near-interface Si vacancy in Si3N4/Si(001), 1.1 Å into the Si from interface 2, at a site bonded to 2 N + 2 Si
functional: HISS
remark: one site in one model; a metastable level in HSE06; includes a wider rearrangement of the stack; the same calculation in HSE06 missed its lab check
thermodynamic charge-state transition energy (0/-1) from the top of the silicon valence band: 0.69 eV

aqueous equilibrium [Ge(OH)5]⁻ + H3PO4 ⇌ [Ge(HPO4)(OH)3]⁻ + 2 H2O, ligand, in any protonation state: phosphate
functional: DLPNO-CCSD(T)/CBS//B3LYP-D4 plus ωB97M-V/SMD solvation with no outer waters
remark: not checked against measurements, and ωB97M-V/SMD's mean absolute error on binding constants is 8.1 log units
log_10 K (25 °C): 13.4

isolated Mn⁰–Cd⁰ atom pair, lowest electronic state found, relative to the separate atoms
functional: scalar-relativistic LDA
remark: not checked against measurements
E_int at R = 1.3 Å: 40.39 eV
E_int at R = 1.4 Å: 27.19 eV
E_int at R = 1.5 Å: 18.18 eV
E_int at R = 1.6 Å: 12.08 eV
E_int at R = 1.8 Å: 5.134 eV
E_int at R = 2 Å: 2.036 eV

gaseous CoCp⁻, anion of: (cyclopentadienyl)cobalt
functional: ωB97M-V//ωB97X-D3(BJ)
remark: a structure keeps a stray imaginary mode
GS spin multiplicity: 4

gaseous V(OMe)2⁻, triplet, anion of: dimethoxovanadium
functional: r2SCAN-D4//ωB97X-D3(BJ)
ΔE_elec (quintet − triplet): 0.22 eV

reaction Ti(C6H6)2* → Ti(cyclo[CCHCHCHCHCH])(C6H6)* + H* on Si-terminated TiSi(210) (axes b < c < a)
functional: harmonic transition-state theory on r2SCAN+rVV10//rev-vdW-DF2
remark: the same calculation in rev-vdW-DF2 missed its lab check on barriers
log10 of the forward rate constant in s⁻¹ at 200 °C: 8.8
log10 of the forward rate constant in s⁻¹ at 300 °C: 9.3
log10 of the forward rate constant in s⁻¹ at 400 °C: 9.6
log10 of the reverse reaction rate per site in s⁻¹ at unit coverages and 300 °C: 5.1
log10 of the reactive sticking probability at 300 °C: 0.0

alpha-quartz SiO2 (P3221), Pd on Si's site, in its lowest form at each charge
functional: HSE
remark: not checked against measurements
relaxation volume for q = -1, E_F at the VBM: 22.2 Å³
relaxation volume in charge state -1 with the Fermi level at the conduction band minimum: 5.4 Å³

hydroxylated monoclinic ZrO2(-111) with 4.5 bridging OH/nm², reaction O-H* + BCl3 → O-BCl2* + HCl (first ligand exchange), 1.33 nm² cell
functional: RPBE//r2SCAN+rVV10
remark: not checked against measurements; other bonds change too
overall reaction energy, from separated reactants to separated products: -1.38 eV
reaction energy excluding product desorption (separated reactants to adsorbed products): -1.56 eV
product desorption energy: 0.18 eV

a 5-layer stack of WS2 in AbA BcB AbA BaB AcA stacking, sites lettered from the bottom, anions in capitals
functional: LDA
remark: not checked against measurements; the LDA lacks long-range dispersion
binding energy per pair of adjacent layers: 12.24 meV/Å²

AlN(10-10), with one NH2 on each top Al and one H on each top N, band of the Al-N stretch of NH2 bonded to Al and Hf (one mode per cell) at the reacting site after the step N-H* + HfCl4 → N-HfCl3* + HCl, 0.9 nm² cell
functional: HSE06-D3(BJ)
remark: the product may have lower forms; less sure, as it couples to atoms that were held
harmonic vibrational frequency: 636 1/cm

amorphous Na2Si2O5, reaction Si-O + H2O → Si-OH + H-O of one molecule with one Si-O bond, mean over 3 typical bonds
functional: r2SCAN+rVV10
remark: barely checked against measurements; a learned potential made the glass; probably about 0.2 eV too low, to judge by coupled cluster on molecules; the search is unsure in glasses with a metal; at some sites the attacked bond doesn't fully break; includes the molecule's move from another atom, where it may react more easily; at some sites a higher saddle may lie on the way
activation barrier ΔE‡ referenced to the molecule's most stable precursor state at the bond: 1.52 eV

bare ruthenium(0001), bis(ethylcyclopentadienyl)ruthenium adsorbed on a full inhibitor layer of trimethoxy(propyl)silane (bound by Si(nPr)(OMe)3 → SiC6H15O3* + ½ H2; 1.9 per nm²), 1.57 nm² cell
functional: r2SCAN+rVV10
remark: not checked against measurements
adsorption energy for molecular (undissociated) adsorption, negative if favourable: -0.86 eV

an antiparallel bilayer of SnS2 in AbC AcB stacking, sites lettered from the bottom, anions in capitals
functional: optB86b-vdW
remark: not checked against measurements
VBM relative to the vacuum level above: -6.849 eV
conduction band minimum relative to the top vacuum level: -5.478 eV

4-layer stack of H-MoTe2 in AbA BcB AbA BcB stacking, sites lettered from the bottom, anions in capitals
functional: HSE06-D3(BJ) on r2SCAN+rVV10 geometries
remark: not checked against measurements
electrostatic potential step Δφ across the slab (vacuum above minus below): -51.6 mV
out-of-plane dipole moment per unit area P_2D (positive upward): -0.457 pC/m

the reaction SiCl2I* → SiClI* + Cl* on Si/Ti-terminated C54-TiSi2(131) (axes a < b < c)
functional: RPBE//rev-vdW-DF2
remark: not checked against measurements
reaction energy with each species adsorbed separately: -1.16 eV

reaction MoF5(NCO)(g) → MoF4(NCO)(g) + F(g)
functional: PBE0-D3(BJ)//ωB97X-D3(BJ)
remark: not checked against measurements
D_0: 3.51 eV